Calculations on ZnCo$_3$C [#221] with PET-OMat-S (machine-learned potential) yield a formation energy of -0.05 eV per atom.
With r²SCAN+rVV10, we obtain for ZrVN$_2$ [#187] (remark: doubtful: it includes the strain energy of another functional's geometry) a formation energy of -1.49 eV per atom.
Calculations on Cd$_3$SSe$_2$ [#156] with LDA yield a formation energy of -0.57 eV per atom.
Calculations on Ti2NbN3 [P-3m1] with GGA-PBE (remark: doubtful: it includes the strain energy of another functional's geometry) yield a formation energy of -1.48 eV per atom.